{"compound": "CuAu-I ordered In₀.₅Ga₀.₅As", "system": "Be_{Ga}-V_{As} associate, In and Ga in alternate (001) planes (the real alloy is mostly random), charge +2, atom: As with 1 Be at 2.21 Å, 1 Ga at 2.48 Å and 2 In at 2.62 Å, 2.2 Å from the defect", "method": "HSE06 ΔSCF on r²SCAN geometries", "remark": "such values missed their lab check; one k-point can split like atoms by about 0.3 eV", "binding-energy shift of the As 3d photoemission peak from its position in the defect-free material [eV]": 0.20}
{"compound": "zinc blende gallium arsenide", "system": "Cu_{Ga}-Liᵢ associate, charge -1, atom: As with 1 Cu at 2.42 Å, 3 Ga at 2.43 to 2.46 Å and 1 Li at 2.69 Å, 2.4 Å from the defect", "method": "PBEsol ΔSCF on r²SCAN geometries", "remark": "such values missed their lab check; one k-point can split like atoms by about 0.3 eV", "binding-energy shift of the As 3d photoemission peak from its position in the defect-free material [eV]": -0.49}
{"compound": "cubic boron arsenide", "space_group": "F-43m", "system": "C_{As}-Si_{B} associate, charge 0, atom: As with 3 B at 2.05 to 2.08 Å and 1 Si at 2.33 Å, 2.3 Å from the defect", "method": "HSE06 ΔSCF on r²SCAN geometries", "remark": "such values missed their lab check; one k-point can split like atoms by about 0.3 eV", "binding-energy shift of the As 3d photoemission peak from its position in the defect-free material [eV]": 0.14}
{"compound": "fully strained Al₀.₂₅Ga₀.₇₅As epilayer on GaAs(001)", "system": "As atom (bonded to 1 Al at 2.43 Å and 3 Ga at 2.45 to 2.46 Å; 4.0 Å from the defect's centre; 4.9 Å into the Al0.25Ga0.75As from the interface) at Ga on As's site (charge 0; spin moment 2 μB; 4.9 Å into the Al0.25Ga0.75As from the interface) in a stack", "method": "HSE06 ΔSCF", "remark": "atoms' shifts narrowly missed their lab check; one small model of the interface; the alloy is an ordered stand-in; the mean of any spin-split line; includes this model's interface dipole", "As 3d core-level shift relative to the mean binding energy inside defect-free GaAs [eV]": -0.20}
{"compound": "Al2O3 on In0.5Ga0.5As(110)", "system": "As atom (bonded to 1 Si at 2.42 Å, 1 Ga at 2.49 Å and 1 In at 2.67 Å; bonded to the added Si; 0.6 Å into the In0.5Ga0.5As from the interface) at a Ga dangling bond (backed by three As) with Si in place of the Ga (charge +1; spin moment 1 μB; 1.0 Å into the In0.5Ga0.5As from the interface) in a stack", "method": "PBEsol ΔSCF on HSE06 geometries", "remark": "atoms' shifts narrowly missed their lab check; one small model of the interface; the alloy is an ordered stand-in; the mean of any spin-split line", "As 3d core-level shift relative to the mean binding energy inside defect-free In₀.₅Ga₀.₅As [eV]": 0.24}